Relaxed structures from a DFT study of Y on C's site in SiC (P63mc)

They can include metastable forms and reference structures, such as a clean host or a free molecule. Learned potentials proposed many of the starting structures, and made any amorphous part.

A periodic cell (C47Si48Y, charge -3), relaxed in r2SCAN with forces of up to 0.44 eV/Å left:
96
Lattice="0 0 10.0772 9.2335 5.3309 0 0 10.6619 0" pbc="T T T"
Si 6.151 5.327 0.006
Si 1.528 7.983 0.018
Si 4.61 7.989 0.016
Si 6.139 10.658 0.018
Si 7.686 13.323 0.016
Si 9.194 7.083 1.561
C 1.616 2.709 1.794
C 3.083 5.334 1.875
C 6.167 5.336 1.892
C 1.541 7.975 1.899
C 4.605 7.981 1.896
C 7.628 8.054 1.889
C 0.017 10.572 1.887
C 3.081 10.631 1.876
C 6.138 10.673 1.899
C 9.209 10.679 1.877
C 4.623 13.329 1.875
C 7.676 13.322 1.897
Si 4.617 4.442 2.507
Si 1.522 4.473 2.486
Si 3.067 7.092 2.538
Si 6.144 7.109 2.538
Si 1.544 9.75 2.537
Si 4.613 9.758 2.522
Si 7.678 9.788 2.538
Si 3.099 12.408 2.484
Si 6.137 12.436 2.539
Si 9.22 12.442 2.523
Si 7.69 15.091 2.538
Y 0.564 2.104 3.865
C 1.495 4.506 4.372
C 4.635 4.454 4.38
C 3.062 7.073 4.429
C 6.085 7.097 4.421
C 1.552 9.702 4.42
C 4.606 9.744 4.41
C 7.638 9.822 4.42
C 3.111 12.369 4.37
C 6.117 12.441 4.431
C 9.205 12.444 4.411
C 7.648 15.044 4.421
Si 6.15 5.327 5.026
Si 1.529 7.958 5.039
Si 4.582 7.98 5.039
Si 3.064 10.623 5.022
Si 6.118 10.671 5.039
Si 9.192 10.669 5.023
Si 7.663 13.302 5.039
Si 4.589 2.701 5.071
Si 3.095 5.291 5.071
Si 7.609 7.993 5.11
Si 9.183 15.912 5.112
Si 2.216 3.058 5.41
C 6.137 5.319 6.916
C 1.522 7.982 6.931
C 4.601 7.998 6.929
C 3.073 10.648 6.909
C 6.135 10.652 6.931
C 9.22 10.664 6.91
C 7.689 13.311 6.929
C 3.076 5.379 6.968
C 7.637 8.007 6.995
C 4.658 13.3 6.967
C 9.213 15.936 6.997
C 1.5 2.643 7.061
Si 3.118 3.576 7.54
Si 7.675 6.208 7.548
Si 9.198 8.89 7.549
Si 1.527 11.516 7.549
Si 1.532 6.22 7.57
Si 4.615 6.233 7.573
Si 3.062 8.87 7.558
Si 6.119 8.894 7.58
Si 4.615 11.541 7.57
Si 7.674 11.542 7.558
Si 6.169 14.205 7.573
Si 9.223 14.178 7.58
C 3.099 3.564 9.43
C 7.65 6.192 9.416
C 9.215 8.939 9.412
C 1.576 11.505 9.412
C 1.532 6.212 9.462
C 4.62 6.221 9.464
C 3.07 8.863 9.455
C 6.127 8.894 9.462
C 4.608 11.546 9.462
C 7.672 11.553 9.455
C 6.16 14.215 9.464
C 9.228 14.184 9.461
Si 1.522 2.654 9.99
Si 9.232 5.332 10.039
Si 7.697 7.993 10.038
Si 4.607 2.669 10.074
Si 3.077 5.319 10.074
Si 3.077 10.636 10.074
Si 9.212 10.673 10.074

A periodic cell (C47Si48Y, charge -3, atomic moments summing to 0.8 μB), relaxed in r2SCAN with forces of up to 0.60 eV/Å left:
96
Lattice="0 0 10.0772 9.2335 5.3309 0 0 10.6619 0" pbc="T T T"
Si 6.152 5.328 -0.001
Si 1.531 7.983 0.013
Si 4.609 7.993 0.014
Si 6.14 10.661 0.013
Si 7.688 13.32 0.014
Si 9.209 7.092 1.534
C 1.626 2.715 1.78
C 3.092 5.34 1.877
C 6.17 5.338 1.888
C 1.539 7.978 1.896
C 4.605 7.988 1.897
C 7.633 8.044 1.895
C 0.011 10.581 1.893
C 3.077 10.643 1.876
C 6.14 10.67 1.896
C 9.218 10.668 1.876
C 4.633 13.333 1.877
C 7.683 13.319 1.898
Si 4.625 4.447 2.514
Si 1.542 4.466 2.481
Si 3.071 7.099 2.54
Si 6.143 7.112 2.545
Si 1.541 9.749 2.541
Si 4.611 9.763 2.526
Si 7.675 9.787 2.542
Si 3.103 12.429 2.481
Si 6.145 12.435 2.541
Si 9.222 12.437 2.526
Si 7.692 15.09 2.544
Y 0.557 2.088 3.848
C 1.499 4.481 4.368
C 4.636 4.454 4.381
C 3.056 7.074 4.427
C 6.076 7.1 4.425
C 1.548 9.703 4.423
C 4.596 9.752 4.413
C 7.637 9.819 4.423
C 3.094 12.385 4.367
C 6.115 12.435 4.428
C 9.206 12.432 4.413
C 7.647 15.036 4.425
Si 6.151 5.327 5.029
Si 1.526 7.955 5.046
Si 4.572 7.984 5.043
Si 3.059 10.632 5.031
Si 6.112 10.671 5.046
Si 9.198 10.659 5.031
Si 7.661 13.293 5.044
Si 4.589 2.7 5.075
Si 3.093 5.289 5.074
Si 7.593 8.001 5.131
Si 9.182 15.899 5.133
Si 2.211 3.053 5.413
C 6.133 5.317 6.913
C 1.52 7.981 6.933
C 4.596 8.001 6.932
C 3.066 10.652 6.911
C 6.133 10.652 6.933
C 9.22 10.656 6.911
C 7.689 13.306 6.932
C 3.078 5.378 6.966
C 7.63 8.003 7.008
C 4.658 13.303 6.966
C 9.207 15.932 7.008
C 1.514 2.65 7.065
Si 7.666 6.203 7.542
Si 9.195 8.889 7.542
Si 1.524 11.514 7.543
Si 3.129 3.582 7.552
Si 1.531 6.215 7.557
Si 4.616 6.228 7.569
Si 3.055 8.877 7.553
Si 6.117 8.892 7.583
Si 4.61 11.544 7.558
Si 7.677 11.533 7.553
Si 6.165 14.209 7.569
Si 9.222 14.177 7.584
C 3.109 3.571 9.44
C 7.646 6.191 9.408
C 9.216 8.935 9.407
C 1.574 11.508 9.408
C 1.532 6.213 9.458
C 4.62 6.224 9.463
C 3.069 8.868 9.454
C 6.125 8.896 9.466
C 4.609 11.546 9.458
C 7.676 11.55 9.454
C 6.162 14.215 9.463
C 9.228 14.181 9.466
Si 1.531 2.66 9.978
Si 9.228 5.339 10.033
Si 7.7 7.986 10.034
Si 4.615 2.668 10.072
Si 3.079 5.327 10.072
Si 3.076 10.643 10.067
Si 9.217 10.668 10.067

A periodic cell (C47Si48Y, charge -2, atomic moments summing to 0.5 μB), relaxed in r2SCAN with forces of up to 0.44 eV/Å left:
96
Lattice="0 0 10.0772 9.2335 5.3309 0 0 10.6619 0" pbc="T T T"
Si 6.148 5.326 0.003
Si 1.528 7.984 0.013
Si 4.608 7.991 0.013
Si 6.139 10.658 0.013
Si 7.686 13.321 0.014
Si 9.194 7.084 1.543
C 1.606 2.703 1.801
C 3.086 5.336 1.877
C 6.165 5.336 1.889
C 1.538 7.976 1.895
C 4.605 7.986 1.896
C 7.631 8.045 1.889
C 0.01 10.58 1.889
C 3.077 10.639 1.878
C 6.138 10.67 1.895
C 9.214 10.671 1.879
C 4.627 13.331 1.877
C 7.681 13.319 1.897
Si 4.621 4.445 2.509
Si 1.534 4.47 2.482
Si 3.07 7.097 2.537
Si 6.143 7.108 2.539
Si 1.542 9.748 2.536
Si 4.612 9.76 2.523
Si 7.674 9.788 2.537
Si 3.102 12.419 2.481
Si 6.142 12.436 2.537
Si 9.221 12.44 2.524
Si 7.687 15.091 2.539
Y 0.555 2.087 3.888
C 1.501 4.483 4.375
C 4.637 4.455 4.38
C 3.06 7.076 4.427
C 6.082 7.097 4.423
C 1.549 9.708 4.419
C 4.602 9.753 4.412
C 7.641 9.82 4.419
C 3.097 12.386 4.374
C 6.117 12.438 4.428
C 9.21 12.436 4.412
C 7.644 15.04 4.422
Si 6.148 5.327 5.028
Si 1.528 7.961 5.041
Si 4.579 7.984 5.041
Si 3.06 10.629 5.028
Si 6.119 10.671 5.041
Si 9.195 10.662 5.029
Si 7.664 13.297 5.042
Si 4.599 2.703 5.071
Si 3.101 5.298 5.071
Si 7.596 8.003 5.115
Si 9.18 15.893 5.12
Si 2.243 3.072 5.417
C 6.137 5.319 6.917
C 1.523 7.985 6.93
C 4.6 8.001 6.929
C 3.073 10.652 6.911
C 6.138 10.652 6.93
C 9.224 10.662 6.911
C 7.691 13.309 6.929
C 1.504 2.644 7.048
C 3.078 5.378 6.967
C 7.637 8.004 6.996
C 4.659 13.303 6.967
C 9.211 15.936 6.999
Si 9.198 8.89 7.545
Si 1.526 11.515 7.546
Si 3.12 3.577 7.551
Si 1.533 6.221 7.57
Si 4.617 6.236 7.572
Si 7.672 6.206 7.551
Si 3.062 8.872 7.557
Si 6.119 8.893 7.58
Si 4.616 11.543 7.57
Si 7.676 11.54 7.557
Si 6.171 14.205 7.572
Si 9.222 14.177 7.581
C 3.097 3.564 9.436
C 7.647 6.191 9.417
C 9.214 8.936 9.409
C 1.574 11.506 9.41
C 1.532 6.213 9.462
C 4.617 6.222 9.464
C 3.068 8.866 9.455
C 6.124 8.894 9.461
C 4.608 11.546 9.462
C 7.674 11.549 9.455
C 6.159 14.213 9.465
C 9.227 14.182 9.461
Si 1.52 2.653 9.99
Si 9.229 5.33 10.033
Si 7.693 7.992 10.032
Si 4.61 2.667 10.072
Si 3.076 5.323 10.073
Si 3.076 10.641 10.07
Si 9.215 10.67 10.07
